formula	symmetry	functional	result
monoclinic GaAu$_2$NiO$_6$	C2/c, #15	r²SCAN+U	E above hull 113 meV/atom; mass density 9.12 g/cm3; ΔH$_f$ (incl. SOC) -0.828 eV/atom
trigonal Pb$_2$KCs$_3$F$_9$	P$\bar{3}$m1, #164	r2SCAN	electronic density of states N(E$_F$) with SO coupling 0.19 per eV per atom
hexagonal CuPdLa$_2$Si$_2$	P$\bar{6}$m2, #187	r2SCAN	imaginary part of the interband dielectric function at 3 eV 11; imaginary part of the interband dielectric function at 5 eV 8.1
monoclinic V$_3$Th$_2$KO$_{12}$	C2/c, #15	r²SCAN shifted to the HSE06 gap	refractive index n for 589 nm light polarised at 35° to the c axis 1.99; n$_b$(589 nm) 2.09; refractive index at 589 nm in a direction 46° from the a axis 2.12
trigonal In$_3$KO$_2$F$_6$	P$\bar{3}$m1, #164	HSE06	calculated VBM–CBM gap 4.88 eV
Cs3Ce3PuSe8	R-3m	HSE06	calculated E$_g$^dir 1.01 eV
Ba8Ti3Nb4O24	P3m1	r2SCAN	mass density 6.03 g/cm3
Hf3Pd12Al	P4/mmm	r2SCAN	L* value 82; CIELAB a* (+ red, − green) -3; CIE 1976 b* coordinate -2; CIELAB chroma C* 3